DFT results

Q: What does harmonic transition-state theory on rev-vdW-DF2 give for Al(acac)Cl* dissociation to AlCl* and acac* on Al/Ru-terminated RuAl(110) (acac: acetylacetonate) (remark: this method missed its lab check on barriers; DFT didn't follow the whole path)?
A: The log10 of the forward rate constant in s⁻¹ (200 °C) is 6.2, the log10 of the forward rate constant in s⁻¹ (300 °C) is 7.6, the log10 of the forward rate constant in s⁻¹ (400 °C) is 8.5 and the log10 of the backward rate constant in s⁻¹ (300 °C, per site at unit coverages) is 12.5.

Task: estimate the harmonic transition-state theory on r2SCAN+rVV10//rev-vdW-DF2 result for the reaction Ir(hfac)(CO)2* → Ir(CO)2* + hfac* on Ir(211) precovered with 5.5 H per nm² (1.82 nm² cell, hfac: hexafluoroacetylacetonate) (remark: the same calculation in rev-vdW-DF2 missed its lab check on clean surfaces' barriers; may be too fast, as any rise to the separated fragments isn't counted).
Answer: log10 of the forward rate constant in s⁻¹ (200 °C) 9.3, log10 of the forward rate constant in s⁻¹ (300 °C) 10.0, log10 of the forward rate constant in s⁻¹ (400 °C) 10.5 and log10 of the reaction probability per collision from the gas (300 °C, if the layer doesn't block it) 0.0

Q: What does harmonic transition-state theory on RPBE//rev-vdW-DF2 give for the reaction Ru(cymene)(chd)* → Ru(cymene)* + chd* on Ru(0001) precovered with 10.1 H per nm² (1.59 nm² cell, chd: 1,3-cyclohexadiene, cymene: p-cymene) (remark: the layer rearranges into a higher form than its reference, and a lower one may exist; the search may have missed a lower arrangement of the layer; the path may rise further; only an estimate, as no saddle converged; may be too fast, as any rise to the separated fragments isn't counted; the reactant is unbound in this method, so this means little)?
A: The log10 of the forward rate constant in s⁻¹ (200 °C) is 3.2, the log10 of the forward rate constant in s⁻¹ (300 °C) is 4.9 and the log10 of the forward rate constant in s⁻¹ (400 °C) is 6.2.

Task: estimate the harmonic transition-state theory on r2SCAN+rVV10//rev-vdW-DF2 result for the reaction Rh(C2H4)2(Cp)* → Rh(C2H4)2* + (Cp)* on Rh(111) precovered with 10.2 O per nm² (1.57 nm² cell) (remark: the same calculation in rev-vdW-DF2 missed its lab check on clean surfaces' barriers; includes a transfer of charge that depends on the cell, and is probably overstated; the barrier may be too high, as the path starts above the reactants' lowest state; DFT didn't follow the whole path; the slab's lower magnetic state isn't used; may be too fast, as any rise to the separated fragments isn't counted).
Answer: log10 of the forward rate constant in s⁻¹ (200 °C) -1.3, log10 of the forward rate constant in s⁻¹ (300 °C) 1.2 and log10 of the forward rate constant in s⁻¹ (400 °C) 2.9

Task: estimate the harmonic transition-state theory on r2SCAN+rVV10//rev-vdW-DF2 result for the reaction Al(hfac)(CH3)2* → Al(CH3)2* + hfac* on Al/Cu-terminated η2-CuAl(001) (axes b < c < a) (hfac: hexafluoroacetylacetonate) (remark: the same calculation in rev-vdW-DF2 missed its lab check on barriers; the path may rise further; a lower path, on which other bonds change too, may exist; only an estimate, as no saddle converged).
Answer: log10 of the forward rate constant in s⁻¹ (200 °C) 1.8, log10 of the forward rate constant in s⁻¹ (300 °C) 3.9, log10 of the forward rate constant in s⁻¹ (400 °C) 5.4, log10 of the backward rate constant in s⁻¹ (300 °C, per site at unit coverages) 11.2 and log10 of the reaction probability per collision from the gas (300 °C) 0.0

Q: What does harmonic transition-state theory on r2SCAN+rVV10//rev-vdW-DF2 give for aluminum-assisted abstraction MoI₄* + Al* → MoI₃* + AlI* on Mo(110) precovered with 14.3 Al per nm² (slab cell with a surface area of 1.12 nm²) (remark: the same calculation in rev-vdW-DF2 missed its lab check on clean surfaces' barriers; may be too fast, as any rise to the separated fragments isn't counted)?
A: The log10 of the forward rate constant in s⁻¹ (200 °C, per site at unit coverages) is 4.6, the log10 of the forward rate constant in s⁻¹ (300 °C, per site at unit coverages) is 6.0 and the log10 of the forward rate constant in s⁻¹ (400 °C, per site at unit coverages) is 7.0.

Task: estimate the harmonic transition-state theory on rev-vdW-DF2 result for the reaction CH3C(CH2)N* → CH3C(CH)N* + H* on Ni/Si-terminated NiSi(010) (axes b < a < c) (remark: this method missed its lab check on barriers).
Answer: log10 of the forward rate constant in s⁻¹ (200 °C) 2.3, log10 of the forward rate constant in s⁻¹ (300 °C) 4.3, log10 of the forward rate constant in s⁻¹ (400 °C) 5.6 and log10 of the backward rate constant in s⁻¹ (300 °C, per site at unit coverages) 4.8

Task: estimate the harmonic transition-state theory on RPBE//rev-vdW-DF2 result for SiF₂N(CH₃)₂(ads) → N(CH₃)₂(ads) + SiF₂(ads) on Mo/Si-terminated t-MoSi₂(110).
Answer: log10 of the forward rate constant in s⁻¹ (200 °C) 3.1, log10 of the forward rate constant in s⁻¹ (300 °C) 4.9, log10 of the forward rate constant in s⁻¹ (400 °C) 6.2 and log10 of the backward rate constant in s⁻¹ (300 °C, per site at unit coverages) 6.4

Task: estimate the harmonic transition-state theory on r2SCAN+rVV10//rev-vdW-DF2 result for the reaction Ni(CO)₄* → Ni(CO)₃* + CO* on Al/Ni-terminated NiAl(110) precovered with 2.1 CH₃CH(CH₂)CH₃ per nm² (slab cell with a surface area of 0.94 nm²) (remark: the same calculation in rev-vdW-DF2 missed its lab check on clean surfaces' barriers; an adsorbed state may be short-lived; no saddle, as the path falls straight to the products; may be too fast, as any rise to the separated fragments isn't counted).
Answer: log10 of the forward rate constant in s⁻¹ (200 °C) 13.0, log10 of the forward rate constant in s⁻¹ (300 °C) 13.1 and log10 of the forward rate constant in s⁻¹ (400 °C) 13.1

Q: What does harmonic transition-state theory on rev-vdW-DF2 give for the reaction Ti(N(CH3)2)2Cl2* → Ti(CH3NCH2)(N(CH3)2)Cl2* + H* on Al-terminated Al3Ti(110) precovered with 5.0 C2H5 per nm² (slab cell with a surface area of 1.4 nm²) (remark: this method missed its lab check on clean surfaces' barriers; the barrier may be too high, as the path starts above the reactants' lowest state; the program warned about an electronic state; the layer rearranges into a higher form than its reference, and a lower one may exist; may be too fast, as any rise to the separated fragments isn't counted)?
A: The log10 of the forward rate constant in s⁻¹ (200 °C) is -8.1, the log10 of the forward rate constant in s⁻¹ (300 °C) is -4.2, the log10 of the forward rate constant in s⁻¹ (400 °C) is -1.5 and the log10 of the reaction probability per collision from the gas (300 °C, if the layer doesn't block it) is -18.1.

Q: What does harmonic transition-state theory on optB88-vdW//rev-vdW-DF2 give for the reaction SiH2Cl2* → SiHCl2* + H* on Co/Si-terminated CoSi(100) precovered with 3.4 CO per nm² (1.17 nm² cell) (remark: the same calculation in rev-vdW-DF2 missed its lab check on clean surfaces' barriers)?
A: The log10 of the forward rate constant in s⁻¹ (200 °C) is 10.2, the log10 of the forward rate constant in s⁻¹ (300 °C) is 10.7, the log10 of the forward rate constant in s⁻¹ (400 °C) is 11.1, the log10 of the backward rate constant in s⁻¹ (300 °C, per site at unit coverages) is 12.3 and the log10 of the reaction probability per collision from the gas (300 °C, if the layer doesn't block it) is 0.0.

Task: estimate the harmonic transition-state theory on RPBE//rev-vdW-DF2 result for the reaction Ti(N(CH3)2)3(Cp)* → Ti(cyclo[CCHCHCHCH])(N(CH3)2)3* + H* on Si/Ti-terminated C54-TiSi2(131) (axes a < b < c) (remark: an adsorbate's ring lies on the surface, and has nearly left its metal; the barrier may be too low, as DFT didn't follow the whole path; the reactant is unbound in this method, so this means little).
Answer: log10 of the forward rate constant in s⁻¹ (200 °C) 11.4, log10 of the forward rate constant in s⁻¹ (300 °C) 11.5 and log10 of the forward rate constant in s⁻¹ (400 °C) 11.7

Q: What does harmonic transition-state theory on optB88-vdW//rev-vdW-DF2 give for the reaction Al(C2H5)3* → Al(C2H5)2* + C2H5* on Al-terminated γ-TiAl(110) precovered with 2.9 CH3CH(CH3)O per nm² (slab cell with a surface area of 1.37 nm²) (remark: the same calculation in rev-vdW-DF2 missed its lab check on clean surfaces' barriers; it may split as it lands; the saddle has no imaginary mode on a rigid slab; may be too fast, as any rise to the separated fragments isn't counted)?
A: The log10 of the forward rate constant in s⁻¹ (200 °C) is 9.3, the log10 of the forward rate constant in s⁻¹ (300 °C) is 9.7 and the log10 of the forward rate constant in s⁻¹ (400 °C) is 9.9.

Task: estimate the harmonic transition-state theory on rev-vdW-DF2 result for the reaction Al(N(CH3)2)3I* → Al(N(CH3)2)3* + I* on Al/Cu-terminated θ-CuAl2(101) (remark: this method missed its lab check on barriers).
Answer: log10 of the forward rate constant in s⁻¹ (200 °C) 7.4, log10 of the forward rate constant in s⁻¹ (300 °C) 8.5, log10 of the forward rate constant in s⁻¹ (400 °C) 9.2 and log10 of the backward rate constant in s⁻¹ (300 °C, per site at unit coverages) 3.1

Q: What does harmonic transition-state theory on RPBE//rev-vdW-DF2 give for the surface reaction TaBr₅(a) → TaBr₄(a) + Br(a) on the Si termination of TaSi₂(10-12) in the presence of 11.8 preadsorbed Si atoms per nm² (slab cell with a surface area of 1.53 nm²) (remark: may be too fast, as any rise to the separated fragments isn't counted)?
A: The log10 of the forward rate constant in s⁻¹ (200 °C) is 13.0, the log10 of the forward rate constant in s⁻¹ (300 °C) is 13.1, the log10 of the forward rate constant in s⁻¹ (400 °C) is 13.0 and the log10 of the reaction probability per collision from the gas (300 °C) is -4.6.

Task: estimate the harmonic transition-state theory on rev-vdW-DF2 result for the reaction AlH₂(acac)* → AlH(acac)* + H* on Pt(111) (acac: acetylacetonate) (remark: this method missed its lab check on barriers; the saddle is mainly another motion than the bond's breaking).
Answer: log10 of the forward rate constant in s⁻¹ (200 °C) 11.9, log10 of the forward rate constant in s⁻¹ (300 °C) 12.0, log10 of the forward rate constant in s⁻¹ (400 °C) 12.0 and log10 of the reaction probability per collision from the gas (300 °C) -4.0